Simulation summary

compound; symmetry; system; functional; remark; result
Mg2SiGeO6; P1; +1.5% uniaxial strain along [001]; PBEsol; doubtful: it relaxed to a cell whose proportions differ from the given one's by over 8%; effective mass of electrons 0.37 m_0
CdZn2HgTe4; I-4, tetragonal; -; HSE06; -; ΔHf -0.52 eV per atom